Calculated properties

DFT-r2SCAN predicts that orthorhombic H1 Nb1 O3 Sr2 [Immm] has a volume of 14.2 Å3/atom. r2SCAN+U gives orthorhombic Co2 Fe2 O11 Sr5 [Immm] a volume of 13.3 Å3/atom. DFT-r2SCAN predicts that tetragonal Ca3 Li2 [I4/mmm] has a density of 1.28 g/cm^3, a formation energy with respect to competing phases of 95 meV/atom, a cohesive energy of the solid of 1.80 eV per atom and a D(EF) of 0.63 per eV per atom. DFT-r2SCAN gives orthorhombic As1 Be2 Ca1 P1 [Pnma] a density of 3.33 g/cm^3, a formation energy with respect to competing phases of 55 meV/atom and a cohesive energy of the solid of 3.94 eV per atom.